Calculated properties

## amorphous InGaZnO4, O atom (bonded to 1 In, 1 Ga and 1 Zn at 1.84 to 2.13 Å) (the lower in coupling of 2 such), defect-free, quenched sample 5
LAK on r2SCAN geometries results
remark: such values missed their lab check; a learned potential made the glass
C_Q(¹⁷O): 3.35 MHz